First-principles data

| crystal | space group | method | result | observed |
|---|---|---|---|---|
| RuPt5 | P4/mmm, #123 | r2SCAN | theoretical density 19.89 g cm⁻³; signed distance to the hull of all other phases (positive above) 6 meV atom⁻¹; cohesive energy 5.79 eV/atom; N(E_F) 1.33 per eV per atom | - |
| HfGeTe | P4/nmm, #129 | r2SCAN+rVV10 | theoretical density 9.17 g cm⁻³; signed distance to the hull of all other phases (positive above) -33 meV atom⁻¹; cohesive energy 5.20 eV/atom; N(E_F) 0.19 per eV per atom | density = 9.88 g/cm³ (tetragonal, X-ray density) |
| LuScSbTe | Pmma, #51 | r2SCAN | theoretical density 7.17 g cm⁻³; signed distance to the hull of all other phases (positive above) 14 meV atom⁻¹; cohesive energy 4.57 eV/atom; N(E_F) 0.44 per eV per atom | - |
| Li16Cu5Ge5Te3 | R3m, #160 | r2SCAN | theoretical density 4.24 g cm⁻³; signed distance to the hull of all other phases (positive above) 52 meV atom⁻¹; cohesive energy 2.99 eV/atom; N(E_F) 0.18 per eV per atom | - |
| erbium chloride | C2/m, #12 | r2SCAN+rVV10 | theoretical density 3.77 g cm⁻³; signed distance to the hull of all other phases (positive above) 24 meV atom⁻¹ | ErCl3 (monoclinic, C2/m): density = 3.77 g/cm³ (298 K, X-ray density) |
| NaAgAs2Se4 | Pc, #7 | r2SCAN | theoretical density 4.85 g cm⁻³; signed distance to the hull of all other phases (positive above) 19 meV atom⁻¹; cohesive energy 2.86 eV/atom | - |
| Bi2S5 | C2, #5 | r2SCAN+D4 | theoretical density 5.06 g cm⁻³; signed distance to the hull of all other phases (positive above) 34 meV atom⁻¹ | - |
| KTlGa2Te3 | C2/m | r2SCAN+rVV10 | theoretical density 5.36 g cm⁻³; signed distance to the hull of all other phases (positive above) 12 meV atom⁻¹; cohesive energy 3.01 eV/atom | - |
| TlSe-type thallium indium disulfide | I4/mcm, #140 | r2SCAN | theoretical density 6.09 g cm⁻³; signed distance to the hull of all other phases (positive above) 18 meV atom⁻¹; cohesive energy 3.28 eV/atom | - |
| Hf4TaN4 | I4/m | r2SCAN | theoretical density 14.04 g cm⁻³; signed distance to the hull of all other phases (positive above) 74 meV atom⁻¹; cohesive energy 7.47 eV/atom; N(E_F) 0.27 per eV per atom | - |
| nitrosonium tetrafluoroborate | P2_12_12_1, #19 | r2SCAN+rVV10 | theoretical density 2.47 g cm⁻³; signed distance to the hull of all other phases (positive above) -77 meV atom⁻¹; cohesive energy 4.54 eV/atom | (NO)(BF4) (rhombic, Pnma): density = 2.185 g/cm³ (298 K) |
| KYCu2P2 | P-3m1, #164 | r2SCAN+rVV10 | theoretical density 4.44 g cm⁻³; signed distance to the hull of all other phases (positive above) -24 meV atom⁻¹; cohesive energy 4.30 eV/atom; N(E_F) 0.17 per eV per atom | - |
| Sc4Se3S | Cmmm | r2SCAN+rVV10 | theoretical density 4.77 g cm⁻³; signed distance to the hull of all other phases (positive above) 36 meV atom⁻¹; cohesive energy 5.41 eV/atom; N(E_F) 0.49 per eV per atom | - |
| GaAlH4SeSBrCl5 | P1, #1 | r2SCAN+rVV10 | theoretical density 2.57 g cm⁻³; signed distance to the hull of all other phases (positive above) -15 meV atom⁻¹; cohesive energy 3.09 eV/atom | - |
| HgBeSe2 | I-42d, #122 | r2SCAN | theoretical density 6.82 g cm⁻³; signed distance to the hull of all other phases (positive above) 30 meV atom⁻¹; cohesive energy 2.90 eV/atom | - |
| Mg9Be6O4N7F | P1 | HSE06 | theoretical density 3.30 g cm⁻³; signed distance to the hull of all other phases (positive above) 23 meV atom⁻¹ | - |
| LaSbTe3 | R3m, #160 | optB86b-vdW | theoretical density 6.05 g cm⁻³; signed distance to the hull of all other phases (positive above) 137 meV atom⁻¹ | - |
| Ca3LaIr | P4/mmm, #123 | r2SCAN | theoretical density 4.07 g cm⁻³; signed distance to the hull of all other phases (positive above) 23 meV atom⁻¹; cohesive energy 3.79 eV/atom; N(E_F) 0.64 per eV per atom | - |
| Mg3Al3N5 | R3m, #160 | r2SCAN | theoretical density 3.02 g cm⁻³; signed distance to the hull of all other phases (positive above) 70 meV atom⁻¹; cohesive energy 4.86 eV/atom | Mg3Al3N5 (hexagonal): density = 3.05 g/cm³ |
| BaCo2Sb2O8 | R-3, #148 | r2SCAN+U | theoretical density 5.57 g cm⁻³; signed distance to the hull of all other phases (positive above) 190 meV atom⁻¹ | - |
| Pd2Ga2O7 | C2/m, #12 | r2SCAN | theoretical density 6.07 g cm⁻³; signed distance to the hull of all other phases (positive above) 12 meV atom⁻¹; cohesive energy 4.25 eV/atom | - |
| Ni6Fe3S8 | R3m, #160 | r2SCAN | theoretical density 4.93 g cm⁻³; signed distance to the hull of all other phases (positive above) 18 meV atom⁻¹; cohesive energy 4.33 eV/atom; N(E_F) 0.49 per eV per atom | - |
| BaPt3Zn2 | P6/mmm, #191 | r2SCAN | theoretical density 12.56 g cm⁻³; signed distance to the hull of all other phases (positive above) -71 meV atom⁻¹; cohesive energy 4.45 eV/atom; N(E_F) 0.31 per eV per atom | - |
| Sc2AsS | P4/mmm, #123 | r2SCAN | theoretical density 4.27 g cm⁻³; signed distance to the hull of all other phases (positive above) 3 meV atom⁻¹; cohesive energy 5.33 eV/atom; N(E_F) 0.35 per eV per atom | - |